{"formula": "Zn0.75Cu0.25O", "sg": "P6_3mc", "case": "random substitutional alloy", "xc": "r2SCAN", "heat of formation [eV/atom]": -1.33}
{"formula": "Sb8Se9S3", "sg": "P-1", "xc": "r2SCAN+rVV10", "heat of formation [eV/atom]": -0.29}
{"formula": "Ag0.633Cu0.367GaO2", "sg": "R-3m", "case": "random substitutional alloy", "xc": "r2SCAN", "heat of formation [eV/atom]": -1.44}
{"formula": "Al0.5Zr0.5B2", "sg": "P6/mmm", "case": "random alloy", "xc": "r2SCAN", "heat of formation [eV/atom]": -0.47}
{"formula": "ZnNiP4O12", "sg": "C2/c", "xc": "r2SCAN+U", "heat of formation [eV/atom]": -2.27}
{"formula": "triclinic bismuth nickelate", "xc": "r2SCAN+U", "heat of formation [eV/atom]": -1.19}
{"formula": "AgIn0.625Ga0.375Se2", "sg": "I-42d", "case": "random alloy", "xc": "r2SCAN+rVV10", "heat of formation [eV/atom]": -0.50}
{"formula": "AlSb0.745As0.255", "sg": "F-43m", "case": "random substitutional alloy", "xc": "r2SCAN+rVV10", "heat of formation [eV/atom]": -0.31}
{"formula": "Ba2Mg3Si4", "sg": "C2/m", "xc": "r2SCAN", "heat of formation [eV/atom]": -0.41}
{"formula": "Ba3Pt2", "sg": "R-3m", "xc": "r2SCAN+rVV10", "heat of formation [eV/atom]": -0.70}
{"formula": "GeTeSe", "sg": "P1", "xc": "r2SCAN+rVV10", "heat of formation [eV/atom]": -0.11}
{"formula": "Pt2Te3", "sg": "R-3m", "xc": "r2SCAN+rVV10", "heat of formation [eV/atom]": -0.41}
{"formula": "BaIn2O4", "sg": "P2_1/c", "xc": "r2SCAN", "heat of formation [eV/atom]": -2.15}
{"formula": "Tl4ScBr7", "sg": "C2/m", "xc": "r2SCAN+rVV10", "heat of formation [eV/atom]": -1.26}
{"formula": "Sc4BiS2", "sg": "Cmcm", "xc": "r2SCAN", "heat of formation [eV/atom]": -1.49}
{"formula": "TaSbO5", "sg": "C2/c", "case": "random substitutional alloy", "xc": "r2SCAN", "heat of formation [eV/atom]": -2.27}
{"formula": "Hf3GeO8", "sg": "I-42m", "xc": "r2SCAN", "heat of formation [eV/atom]": -3.30}
{"formula": "LaPd0.25Ni0.75Ge2", "sg": "Cmcm", "case": "random substitutional alloy", "xc": "r2SCAN", "heat of formation [eV/atom]": -0.83}
{"formula": "Fe0.25Al0.75Pt3", "sg": "Pm-3m", "case": "random alloy", "xc": "r2SCAN", "heat of formation [eV/atom]": -0.61}
{"formula": "α-Sr2GeN2", "xc": "r2SCAN", "heat of formation [eV/atom]": -0.82}
{"formula": "SrPd3O4", "sg": "Pm-3n", "xc": "r2SCAN", "heat of formation [eV/atom]": -1.31}
{"formula": "Gd3BiO3", "sg": "C2/m", "xc": "r2SCAN", "heat of formation [eV/atom]": -2.96}
{"formula": "CuAl0.25Ga0.75S2", "sg": "I-42d", "case": "random substitutional alloy", "xc": "r2SCAN", "heat of formation [eV/atom]": -0.78}
{"formula": "Ruddlesden–Popper Sr2FeO3F", "xc": "r2SCAN+U", "heat of formation [eV/atom]": -2.91}